HSE06 + spin-orbit coupling gives holes in Ga1 Li1 O8 Rh4 (space group No. 216) a Seebeck coefficient at 600 K (doping 1e+18 per cm³) of 835 μV/K, a Seebeck coefficient at 600 K (doping 1e+19 per cm³) of 637 μV/K, a Seebeck coefficient at 600 K (doping 1e+20 per cm³) of 439 μV/K and a Seebeck coefficient at 600 K (doping 1e+21 per cm³) of 245 μV/K.
r2SCAN meta-GGA gives UCo2P2 (space group P4/nmm) a mean on site force constant (U) of 166 N/m, a mean on site force constant (Co) of 192 N/m and a mean on site force constant (P) of 190 N/m.